Q: What does r2SCAN+rVV10 give for a ferroelectric o-phase (Pca21) Hf₀.₅Zr₀.₅O₂ (001) layer between two grounded W (110) contacts (8 cation planes thick, ordered alloy, bcc W strained to fit the film, abrupt single-domain model, polarization counted from cubic fluorite, with 1/2 N added for each outermost cation at its top interface, polarized away from the top interface) (remark: not checked against measurements)?
A: The E⊥ in the film (normal to the film plane, negative if opposing P) is 0.6 MV/cm.

Q: What does scalar-relativistic r2SCAN give for an isolated pair of neutral Mn and Re atoms (lowest electronic state found, positive if the Re end is positive)?
A: The dipole moment at a separation of 2.2 Å is -0.97 D.